Simulation summary

1. Zr₂PbSiO₈ (space group I4̄m2, No. 119), +2.4% [001] uniaxial strain, lateral dimensions fixed: PET-MAD-S 1.6 (machine-learned potential) E(ε) − E(0) 8.871 meV/atom, axial stress under uniaxial loading (tensile positive) 9.224 GPa
2. Hf₂ZrTiO₈ (space group Cmmm, No. 65), -2.4% equibiaxial strain in (010): DFT-PBEsol E(ε) − E(0) 26.90 meV/atom, mean in-plane stress (negative in compression) -15.44 GPa